Formula & Case & Method & Remark & Dissociation energy at 0 K [eV] \\
\hline
gas-phase dissociation ZnEt2(thf)⁺ → ZnEt(thf) + C2H5⁺ & thf: tetrahydrofuran & ωB97M-V//ωB97X-D3(BJ) & not checked against measurements & 3.76 \\
gas-phase dissociation MoEtCl4⁺ (rearranged) → MoCl4 + C2H5⁺ & - & ωB97M-V//ωB97X-D3(BJ) & not checked against measurements & 1.16 \\
the gas-phase dissociation MoCl4(NH2)⁻ → MoCl3(NH2)⁻ + Cl & - & ωB97M-V//ωB97X-D3(BJ) & not checked against measurements & 3.76 \\
anion dissociation (TiCl3Br⁻ → TiCl2Br⁻ + Cl, gas phase) & - & ωB97M-V//ωB97X-D3(BJ) & not checked against measurements; unsure, as CCSD(T) disagrees & 4.49 \\
the gas-phase dissociation InMeF⁻ → InMe⁻ + F & - & ωB97M-V//ωB97X-D3(BJ) & not checked against measurements & 5.45 \\
gas-phase dissociation ScCl3(NHMe2)⁺ (in loosely held pieces) → ScCl3⁺ + HNMe2 & - & ωB97M-V//ωB97X-D3(BJ) & not checked against measurements & 3.22 \\
gas-phase dissociation AlH(NEtMe2)⁺ → Al(NEtMe2) + H⁺ & - & ωB97M-V//ωB97X-D3(BJ) & not checked against measurements & 10.51 \\
anion fragmentation (MgCl(NH2)⁻ → MgCl + NH2⁻, gas phase) & - & ωB97M-V//ωB97X-D3(BJ) & not checked against measurements & 3.42 \\
anion dissociation (HfOCl⁻ → HfO⁻ + Cl, gas phase) & - & ωB97M-V//ωB97X-D3(BJ) & not checked against measurements & 5.65 \\
gas-phase dissociation i-C3F7OCH3⁺ → i-C3F7 + OCH3⁺ (rearranged) & parent molecule: heptafluoroisopropyl methyl ether & ωB97M-V//ωB97X-D3(BJ) & not checked against measurements & 0.21 \\
gas-phase dissociation SrMe⁺ → Sr⁺ + CH3 & - & ωB97M-V//ωB97X-D3(BJ) & not checked against measurements & 2.04 \\
the gas-phase dissociation MoO2(OH)2⁻ → MoO2(OH) + OH⁻ & - & ωB97M-V//ωB97X-D3(BJ) & not checked against measurements & 4.41 \\